Calculated properties

Crystal & Symmetry & Case & Functional & Remark & Result \\
\hline
corundum (Al₂O₃) & - & pair made of nitrogen substituting for oxygen and hafnium substituting for aluminum, charge -1, spin 1/2, about C1 symmetry, nucleus: O with 4 Al at 1.85 to 1.98 Å, 3.36 Å from the atom with the most spin & HSE06 hybrid DFT & - & p contribution to the site's PAW-sphere spin magnetisation 0.004 electrons \\
transition state of the gas-phase ligand exchange MoH2(EtCp)2 + Al(CH3)3 → MoH(EtCp)2(CH3) + AlH(CH3)2 & - & singlet path & ωB97X-D3(BJ) & - & abs(ν_imag) 483 cm^-1; length of the additional Mo-Al bond between the two reactants 3.28 Å; Mayer bond index of the additional Mo–Al bond joining the two reactants 0.15; Hirshfeld charge of the first reactant fragment 0.45 e \\
elementary step CHC(O)CHC(O)O* + * → CC(O)CHC(O)O* + H* on Pt(111) & - & - & optB88-vdW//rev-vdW-DF2 & the same calculation in rev-vdW-DF2 missed its lab check & activation energy from the adsorbed reactant 1.01 eV \\
sinoite (Si₂N₂O) & - & pair made of a hydrogen interstitial and aluminum substituting for silicon, in its lowest form at each charge & HSE06 hybrid DFT & not checked against measurements & ΔV_rel (q = +1, EF = EV) 2.6 Å³; relaxation volume for q = +1, EF at the CBM 11.9 Å³ \\
interstitial O near the a-HfO₂/a-InGaZnO₄ interface & - & 0.8 Å into the amorphous InGaZnO4 from interface 2, bonded to 1 Hf + 1 In + 1 O at charge +1, bonded to 1 Ga + 2 Hf at charge -2 & TASK & one site in one model; the glass itself may hold the carrier; includes a wider rearrangement of the stack; not converged with the cell's size; the same calculation in HSE06 missed its lab check & thermodynamic charge-state transition energy (0/-2) measured from the valence band top of amorphous InGaZnO₄ 1.84 eV \\
the reaction HfH(NH2)CpCl2* → HfH(NH2)Cl2* + (Cp)* on Hf/N-terminated HfN(100) & - & - & r2SCAN+rVV10//rev-vdW-DF2 & the same calculation in rev-vdW-DF2 missed its lab check & activation energy from the adsorbed reactant 0.85 eV \\
bare Al(111) & - & Cl atom (in Cl3W; bonded to W, and to Al of the surface; one of 3 alike) of the adsorbed product of the step WCl4* → WCl3* + Cl* (earlier: WCl5 dissociates at its bond to Cl), coverage 0.91 per nm² & PBEsol ΔSCF on r2SCAN+rVV10 geometries & not checked against measurements; the product may have lower forms & BE(Cl 2p3/2) + Φ(adsorbate-free surface) − BE(Cl 2p3/2, Cl bonded to H in HCl gas) -4.26 eV \\
Si dangling bond (backed by three O) with added NH2 near the interface of SiO2 on Si0.75Ge0.25(110) strained to Si & - & 4.3 Å into the amorphous SiO2 from interface 2 & HSE06 hybrid DFT & one site in one model; the site was built around H, so may be tight; a lower structure may be missing; not checked against measurements & passivation reaction energy (negative if exothermic) exchanging atoms with N₂ molecules and H₂ molecules at a Fermi level at mid-gap of Si₀.₇₅Ge₀.₂₅ -3.32 eV; passivation energy using NH₃, liberating 1/2 H₂, negative when exothermic, with EF at gap centre of Si₀.₇₅Ge₀.₂₅ -2.21 eV \\
AlF3 & - & recoiling F atom, α-AlF3 structure, bonded to 2 Al, 176-atom cell at 0 K, kicked about 3° off the line of one of its bonds, away from that neighbour, 29° from pointing at a bonded neighbour, 57° from the c axis, on a line that passes 0.8 Å from the F atom 5.0 Å ahead, one trajectory after a recoil of 39.1 eV & r2SCAN molecular dynamics & - & ΔE_pot at 342.76 fs (relative to the pristine crystal) 13.52 eV \\
rhombohedral perovskite AlLaO₃ & - & pair made of nitrogen substituting for oxygen and calcium substituting for lanthanum, in its lowest form at each charge & r2SCAN meta-GGA & rough, as the host's stress is far from linear; depends on the cell's size; not checked against measurements & pressure dependence of the (+3/+2) level above EV, d(ET − EV)/dP -18 meV/GPa; d[EC − ε(+3/+2)]/dP 12 meV/GPa \\
a-InGaZnO (In:Ga:Zn = 4:2:3) & - & O atom (bonded to 2 In and 1 Ga; 3.15 Å from the defect) at interstitial H (charge -1; as a hydroxyl; nearest metals Zn at 2.4 Å, In at 2.7 Å, In at 2.8 Å, In at 2.8 Å and Ga at 3.4 Å) & HSE06 on r2SCAN geometries & such values missed their lab check; a learned potential made the glass; it may ionize in a larger cell; metals trap two of the electrons, and in HSE06 such forms are almost never as stable as charge +1; includes a lasting rearrangement of the glass & ¹⁷O QCC (C_Q) 4.79 MHz \\
bare (0001)-oriented ruthenium surface & - & ordered monolayer of the amine C6H7N (R-NH2 → RNH2*, R = phenyl), 4.54 molecules per nm², 2 per cell & optB88-vdW on rev-vdW-DF2 geometries & this kind of calculation missed its lab check; such changes were mostly too negative; noisy by about 0.05 eV; not every molecule is bonded to the surface & work function change upon coating -1.80 eV \\
bare CoSi2(111), ending in a Si-Co-Si trilayer & - & ordered monolayer of the carboxylic acid C13H26O2 (R-COOH → RCOO* + ½ H2, R = dodecyl), 3.28 molecules per nm², 2 per cell & optB88-vdW on rev-vdW-DF2 geometries & not checked against measurements; noisy by about 0.05 eV & substrate work function before coating 5.32 eV \\
an SnS-type monolayer of Sn2SSe (Sn and S above, Sn and Se below) & - & relaxed from a polar start & DFT (PBEsol) & not checked against measurements & Z_eff per metal atom over its polar displacement 4.9 e \\
gas-phase dissociative ionization e⁻ + TiH(NHMe)3 → TiH(NHMe)2 + NHMe⁺ (rearranged) + 2 e⁻ & - & - & CCSD(T)//ωB97X-D3(BJ) & not checked against measurements & 0 K thermochemical threshold energy 9.85 eV \\
the gas-phase dissociative ionization e⁻ + Co(MeCp)(C4H6) → Co(MeCp) + 1,3-C4H6⁺ + 2 e⁻ & - & ligand: butadiene & r2SCAN-D4//ωB97X-D3(BJ) & not checked against measurements & 0 K thermochemical threshold energy 11.87 eV \\
(2×1) Ge(100) with one chlorine atom chemisorbed on each atom of the surface dimers & - & etch step (*Ge)2GeCl2 + HF(g) → (*Ge)GeCl2F + *GeH (HF breaking the Ge-Ge back bond; once the site has reacted with 1 Cl2), 1.28 nm² cell & HSE06-D3(BJ)//r2SCAN+rVV10 with a ωB97M-V cluster correction & not checked against measurements; includes the strain of a crowded layer & reactant adsorption energy (negative if bound) -0.32 eV; reaction energy from separated reactants to product -0.78 eV \\
Cu & Fm-3m & Co-F pair (Co on Cu's site and F on Cu's site), 108-site supercell, 2.12 Å apart, on lattice sites 2.53 Å apart, sharing 2 host neighbours & r2SCAN meta-GGA & - & V_rel(pair) − ΣV_rel(isolated defects) 0.6 Å³; greatest distance moved by a host atom 0.09 Å; net Bader charge of cobalt 0.32 e; closest Co-Cu contact 2.51 Å; off-center displacement of Co 0.03 Å; net Bader charge of fluorine -0.76 e \\
gas-phase reaction Ru(cyclo[CHCHCHCHN])(EtCp) + Si(O)(OSiH3)3 → Ru(cyclo[C(CHCH3)CHCHCHCH])(cyclo[CHCHCHCHN]) + Si(OH)(OSiH3)3 & - & second reactant: a molecular model of a non-bridging oxygen, which is an Si-O radical; surface modeled: silica & PW6B95-D3(BJ)//ωB97X-D3(BJ) & not checked against measurements & enthalpy change of the reaction at 298 K -128.8 kJ mol⁻¹ \\
ferroelectric o-phase (Pca21) Hf₀.₅Zr₀.₅O₂ (001) layer between two grounded W (110) contacts & - & 8 cation planes thick, ordered alloy, bcc W strained to fit the film, abrupt single-domain model, polarization counted from cubic fluorite, with Ta in place of the metal of the electrode's first plane at its top interface, at the bottom electrode & PBEsol on r2SCAN+rVV10 geometries & the same calculation in r2SCAN+rVV10 missed its lab check; includes any change in the interface's bonding & electron barrier with polarization pointing away from the electrode minus that with it pointing toward the electrode -0.49 eV \\
gas-phase oxidative addition MoCp2 + GeH4 → MoH(GeH3)Cp2 & - & - & ωB97M-V//ωB97X-D3(BJ) & this method missed its lab check on activation energies; spin-contaminated & enthalpic barrier at 298 K from infinitely separated reactants along the singlet reaction path 31.6 kJ mol⁻¹ \\
amorphous Ga-Zn oxide (Ga:Zn = 1:1) & - & O atom (bonded to 3 Ga; 2.63 Å from the defect) at an O vacancy holding one H (charge -1; as H on metal; the missing O was bonded to 2 Ga and 1 Zn; nearest metals Ga at 1.2 Å, Ga at 1.7 Å, Zn at 2.7 Å, Ga at 3.5 Å and Zn at 3.6 Å) & r2SCAN meta-GGA & not checked against measurements; a learned potential made the glass; metals trap two of the electrons; without the cell's charged background, about 0.2 eV higher per unit of positive charge; with the core hole its sign may differ & initial-state O 1s core-level shift (CLS) from the mean O binding energy in the defect-free film -0.07 eV; initial-state O 1s core-level binding energy shift relative to the same atom in the defect-free structure -0.47 eV \\
m-ZrO₂ & - & pair made of strontium substituting for zirconium and fluorine substituting for oxygen, charge 0, spin 1/2, on the O site with 3 Zr at a mean 2.09 Å, about C1 symmetry, nucleus: Zr with 7 O at 2.04 to 2.31 Å, 3.94 Å from the atom with the most spin & HSE06 hybrid DFT & this charge is never the stable one; the isotropic part is numerically unsure by about 3 MHz; the isotropic part lacks core polarization & zirconium-91 principal hyperfine coupling (smallest in magnitude) -5.03 MHz; ⁹¹Zr hyperfine interaction tensor eigenvalue of second-largest magnitude -5.14 MHz; largest-magnitude principal value of the ⁹¹Zr hyperfine tensor -16.7 MHz \\
Mo substituting for Ni at the Σ3 (111)[1-10] symmetric tilt grain boundary in CsCl-type NiAl & - & one solute atom per 0.57 nm² & r2SCAN meta-GGA & not checked against measurements & lowest segregation energy, referenced to a substitutional site in bulk NiAl (negative values favour segregation) -0.27 eV \\